Computed values

Calculations on the band of the antisymmetric Mo-N stretch of NH2 bonded to two Mo (one mode per cell) at the reacting site after the step NH3 → NH2* + H* (NH3 dissociates at a bond to H) on Mo(110)-(2×1)-O with O in threefold hollows at half-monolayer coverage (cell covering 1.1 square nanometres) with rev-vdW-DF2 (remark: such values missed their lab check in r2SCAN+rVV10; the product may have lower forms) yield a harmonic vibrational wavenumber ν̃ of 362 1/cm.
With r²SCAN on HSE06 geometries, we obtain for Mg on Hf's site next to S on O's site in monoclinic HfO2 [P21/c] (charge -1, spin 1/2, on the O site with 3 Hf at a mean 2.08 Å, about C1 symmetry, nucleus: O with 2 Hf at 2.05 Å, 1 Mg at 2.21 Å and 1 S at 2.31 Å, 2.31 Å from the atom with the most spin) (remark: this charge is never the stable one) a CQ(¹⁷O) of -4.68 MHz and a spin density integrated over the atom's Voronoi cell of 0.327 electrons.
With DD-PBE0 on HSE06 geometries, we obtain for P on Si's site next to a vacancy of C in 3C-SiC [F-43m] (3C polytype, charge +2, spin 1/2, about C3v symmetry, nucleus: P with 3 C at 1.82 Å, part of the defect and with the most spin) (remark: the isotropic part lacks core polarization) a ³¹P Fermi contact hyperfine constant of 980 MHz and a b(³¹P) (A∥ = a + 2b) of 137 MHz.
Calculations on a regular Si-Si bond with added H and Cl near the interface of Si4O5N2 on Si(001) (1.0 Å into the Si from interface 1) with HISS (remark: one site in one model; one charge is only metastable; its rebonding leaves an atom further out short of a bond; the defect moves or rebonds away from this site; the same calculation in HSE06 missed its lab check) yield an energy of the -1/-2 charge transition level above the valence-band maximum of silicon of 2.01 eV.
With HSE06 ΔSCF on r²SCAN+rVV10 geometries, we obtain for a C atom (in C2H6AlO; bonded to 3 H and O) of the adsorbed product of the step O-AlMe2* + N2O → O-AlMe(OMe)* + N2 (earlier: AlMe3 monomer binds at O-H and loses Me as CH4) on (101) face of alpha-cristobalite SiO2 carrying 4.9 hydroxyls per square nanometre as single silanols (coverage 0.61 × 10¹⁴ cm⁻²) (remark: not checked against measurements; the product may have lower forms) a C 1s BE shift from the vapor-phase AlMe3 value for C with bonds to 3 H and Al of 2.40 eV.
Calculations on CH3O on the COD-covered Ru(0001) surface (1.3 COD nm⁻²) (1.59 nm² cell, cod: 1,5-cyclooctadiene) with rev-vdW-DF2 (remark: this method missed its lab check on clean surfaces) yield a formation energy E_f with respect to gaseous CH4, H2O and H2 of 0.47 eV.
Calculations on an O atom (of a hydroxyl; neighbours Ga at 1.85 Å (which has 4 O), Zn at 2.01 Å (5 O); H at 0.966 Å; 0.97 Å from the defect) at interstitial H (charge +1; as a hydroxyl; nearest metals Ga at 2.5 Å, Zn at 2.6 Å, Ga at 2.8 Å, Ga at 3.4 Å and Zn at 3.5 Å) in amorphous Ga-Zn oxide (Ga:Zn = 5:1) (1 eV broadening, energy scale calibrated to ZnO's measured peak) with r²SCAN with half a core hole (remark: such values missed their lab check; a learned potential made the glass; includes a lasting rearrangement of the glass) yield an O K-edge absorption onset at a cross section of 0.25 Mb of 534.09 eV, a center of mass of the O K-edge XAS spectrum between 528 and 548 eV of 540.53 eV, an O K-edge XAS peak position (1st of 4 peaks) of 538.4 eV, an O K-edge XAS peak position (peak 2 of 4) of 540.2 eV, an O K-edge absorption peak energy (3rd of 4 peaks) of 542.5 eV and an O K-edge NEXAFS peak position (4th of 4) of 546.9 eV.
Calculations on hydroxylated α-Al2O3(1-102), with 4.1 terminal OH and 4.1 bridging OH per nm², after adsorbing 6.6 HCl per nm² (1.22 nm² cell) with r²SCAN+rVV10 (remark: a rebuilt layer, which a real surface needn't reach; from a provisional projection; the starting surface has a lower form) yield a ⟨ICOHP⟩ of intact O–Al back bonds, before modification, surface O sites taking up 1 added H of -5.26 eV and an ICOHP_avg,after of retained O–Al back bonds for surface O coordinated by 1 added H of -4.17 eV.
Calculations on an open step edge running parallel to [11-2] on N-terminated (111) terraces of TiN [Fm-3m, cubic] (step one layer high on the unreconstructed (7 11 9) vicinal surface (terrace width 13.4 Å), edge termination lowest in PBEsol energy at midway μ, least-coordinated atom N, 3-fold, N-poor by 1 atom per period relative to bulk and terrace stoichiometry, 4-fold-coordinated Ti (neighbours within 2.53 Å)) with PBEsol yield an outward displacement from the bulk position normal to the vicinal surface of -0.28 Å, a mean signed deviation of bond lengths from their bulk values of -7.8 % and a centre of the occupied d band (εd − EF) of -3.68 eV.
Calculations on solid Re(C5H4I)(CO)3 (C5H4I has SMILES Ic1cc[cH-]c1) (molecular crystal, P212121, Z = 4 (primitive cell)) with PBE0-D4//rev-vdW-DF2 (remark: the same calculation in rev-vdW-DF2 missed its lab check on differences between like compounds; melting and decomposition are ignored; this method overstates metal-organics' vapor pressures, on average over tenfold; a very soft mode may overstate the entropy and pressure) yield a log10 of the vapor pressure in Pa at 25 °C of -0.9, a log10 of the vapor pressure in Pa at 75 °C of 1.5, a log10 of the vapor pressure in Pa at 125 °C of 3.4 and a sublimation temperature T_sub at a vapour pressure of 1 mmHg of 363 K.
With r²SCAN+rVV10, we obtain for the reaction WF6 → WF5* + F* (dissociative adsorption) on bare MgO(100) (1.41 nm² cell) (remark: not checked against measurements) an adsorption energy before reaction (negative if bound) of -2.30 eV, an energy of reaction, from isolated reactants to product of -3.24 eV and an energy change from the separated reactants to the product, at the best site located of -3.71 eV.
With r2SCAN, we obtain for an O atom (bonded to 1 In, 1 Ga and 2 Zn; 3.26 Å from the defect) at an O vacancy holding two H (charge 0; as two H on metals; the missing O was bonded to 2 In, 1 Ga and 1 Zn; nearest metals Zn at 1.7 Å, Ga at 2.0 Å, In at 2.8 Å, In at 2.8 Å and In at 3.2 Å) in amorphous multicomponent oxide with In, Ga and Zn cations in a mole ratio of 3:2:1 (remark: not checked against measurements; a learned potential made the glass; includes a lasting rearrangement of the glass; with the core hole its sign may differ) an O 1s XPS binding energy shift (initial-state approximation) referenced to the mean of all O sites in the defect-free film of 0.74 eV and an initial-state O 1s core-level shift (CLS) from the same atom's binding energy in the pristine structure of 0.23 eV.
Calculations on the As–O complex, with As substituting for Si and O sitting off-center in the Ni vacancy, in NiSi [Pnma, orthorhombic] (MnP-type, 96-site supercell, pair separation 4.28 Å, lattice-site separation 3.93 Å, no common host neighbors, O coordinated by 3 Si) with RPBE on rescaled r²SCAN geometries (remark: not checked against measurements; may include binding to the vacancy beside O) yield a binding energy (positive for attraction) of 0.011 eV.
Calculations on an O atom (neighbours In at 2.14 Å (which has 5 O), In at 2.15 Å (6 O), In at 2.21 Å (5 O), In at 2.38 Å (6 O); 2.42 Å from the defect) at an O vacancy (charge 0; the missing O was bonded to 4 In; nearest metals In at 2.0 Å, In at 2.2 Å, In at 2.5 Å, In at 2.5 Å and In at 3.4 Å) in In2O3 in the amorphous state with LAK on r²SCAN geometries (remark: such values missed their lab check; a learned potential made the glass; it may ionize in a larger cell) yield an oxygen-17 quadrupolar coupling C_Q of 2.39 MHz and a η (EFG) of 0.47.
Calculations on gaseous RuH(cod)(OH)(CO)2 (cod: 1,5-cyclooctadiene) with ωB97X-D3(BJ) yield a permanent electric dipole moment (μ) of 4.14 D.
With DD-PBE0 on HSE06 geometries, we obtain for Fe on Ga's site next to O on N's site in wurtzite GaN [P63mc] (charge +1, spin 5/2, about Cs symmetry, nucleus: Ga with 4 N at 1.94 to 1.95 Å, 3.2 Å from the atom with the most spin) (remark: the isotropic part lacks core polarization) a ⁶⁹Ga isotropic hyperfine coupling of 6.34 MHz and a ⁶⁹Ga anisotropic hyperfine parameter b (A∥ = a + 2b) of 1.38 MHz.